Computed values

When the (001) surface of BaCu6Si2 (Cmcm) is calculated with r2SCAN, the surface energy is 1.1 J m⁻².
When the (21-30) surface of NiAs-type SnPt (P63/mmc) is calculated with r2SCAN, the vacuum work function is 4.6 eV.